compound; symmetry; theory; lowest optical phonon at the zone centre (negative if imaginary) [cm⁻¹]
Hg3S2Te; Imm2; DFT-LDA; 20.81